DFT results

At the HSE06 hybrid DFT level, an O vacancy near the SiO2/Si0.75Ge0.25(110) interface, with Si0.75Ge0.25 strained to Si (site in the amorphous SiO2 film, 5.5 Å off interface 2, CN = 2 (Si)) (remark: one site in one model; one charge is only metastable; not converged with the cell's size; this method missed its lab check; includes rebonding) shows an offset ΔQ of the potential energy minima in the configuration coordinate diagram, +2/0 of 15.3 amu^½ Å.
At the B2GP-PLYP-D3(BJ)//ωB97X-D3(BJ) level, the PbI2⁺ (rearranged) + I + 2e⁻ channel in the electron ionization of gas-phase PbI3 (remark: not checked against measurements) shows a thermochemical onset at 0 K of 9.18 eV.
At the r²SCAN+rVV10//rev-vdW-DF2 level, the dissociation of adsorbed CH3CHCH2 into adsorbed CH2CHCH2 and H on the Al/Rh-terminated RhAl(110) surface (remark: not checked against measurements) shows an energy change of the surface reaction, each species adsorbed on its own of -0.17 eV.
At the optB88-vdW//rev-vdW-DF2 level, surface-bound SiHCl3 on silicon-terminated Mo5Si3(110) (remark: the same calculation in rev-vdW-DF2 missed its lab check on binding energies) shows a ΔG of adsorption at 200 °C and a pressure of 10 Pa, harmonic adsorbate model of 0.70 eV, a ΔG of adsorption at 300 °C and a pressure of 10 Pa, harmonic adsorbate model of 0.93 eV and a ΔG of adsorption at 400 °C and a pressure of 10 Pa, harmonic adsorbate model of 1.16 eV.
At the LC-ωPBE-D3(BJ)/SMD//B3LYP-D4 with no outer waters level, the aqueous equilibrium [GeF(OH)5]²⁻ + HF ⇌ [GeF2(OH)4]²⁻ + H2O (remark: not checked against measurements, and ωB97M-V/SMD's mean absolute error on binding constants is 8.1 log units) shows a common logarithm of the reaction equilibrium constant at 25 °C of 11.2.
According to r2SCAN meta-GGA, calcium fluoride (Fm-3m, No. 225) (CaF2 prototype, tensile axis ∥ [100], all other σ_ij = 0) (remark: past the first instability in r2SCAN) has a volume change at 12.5% tensile strain of 7.8 %, a volume change at 15% tensile strain of 9.6 %, a volume change at 17.5% tensile strain of 11.6 %, a volume change at 20% tensile strain of 13.7 %, a volume change at 22.5% tensile strain of 15.8 % and a volume change at 25% tensile strain of 18.1 %.
According to r²SCAN+rVV10, the reaction O-H* + Si2Cl6 → O-Si(SiCl3)Cl2* + HCl (first ligand exchange; SiCl3 = trichlorosilyl) on amorphous SiO2 with 4.1 OH per nm² (1.45 nm² cell) (remark: not checked against measurements; one patch of a glass that a learned potential made) has an adsorption energy before reaction (negative if bound) of -0.77 eV, an energy change on going from the separated reactants to the separated products of -0.55 eV, a reaction energy at the most stable site found, from separated reactants to separated products of -0.67 eV, a reaction energy ΔE, separated reactants → adsorbed products (before desorption) of -0.94 eV and an E_des (product) of 0.39 eV.
According to r2SCAN meta-GGA, a Zn atom (bonded to 4 O; 3.75 Å from the defect) at an O vacancy (charge 0; the missing O was bonded to 2 In and 1 Zn; nearest metals In at 1.4 Å, In at 2.1 Å, Zn at 2.2 Å, In at 3.2 Å and Zn at 3.3 Å) in a-InGaZnO (In:Ga:Zn = 5:1:3) (remark: such values missed their lab check; a learned potential made the glass; the sign means little, as η is near 1) has a ⁶⁷Zn quadrupolar coupling constant C_Q of 14.3 MHz and an asymmetry parameter of the nuclear quadrupole interaction of 1.